First-principles data

At the LAK level, Cd6S5Se (P3m1, no. 156) (remark: doubtful: it includes the strain energy of another functional's geometry) shows a formation energy per atom of -0.92 eV per atom.